Simulation summary

Task: estimate the DFT-PBE result for a (010) slab of orthorhombic MoN2Ti3 [Imm2] (6.3-Å-thick slab).
Answer: mean NN distance 2.015 Å, film thickness (nucleus to nucleus) 4.463 Å and minimum interatomic distance 1.954 Å